First-principles data

Formula & Space group & System & Method & Remark & Result \\
\hline
ordered Mg0.75Zn0.25O & No. 166 & +1.6% uniaxial strain along [1-100] & r²SCAN & - & cell parameter along the c axis 29.11 Å; density 4.441 g/cc; average nearest-neighbour interatomic distance 2.098 Å; minimum distance from Zn to its nearest neighbors 2.128 Å; largest Zn–ligand distance in the first coordination shell 2.168 Å; avg. transverse strain ε_T -0.327 % \\
Sr-La-Zn compound SrLa2Zn3 & No. 123 & on the lattice of CaLa2Zn3 & N12 & - & density of states within about 0.2 eV of the Fermi energy 0.840 states/eV per atom \\
germanium diphosphide (GeP2) & No. 205 & at 8 GPa & MACE-MPA-0 (machine-learned potential) & - & atomic volume 17 Å³/atom \\
Cl4 In3 O4 V1 & No. 42 & - & MACE-MPA-0+D3(BJ) (machine-learned potential) & without LO-TO splitting & highest Γ-point phonon frequency 597 cm-1 \\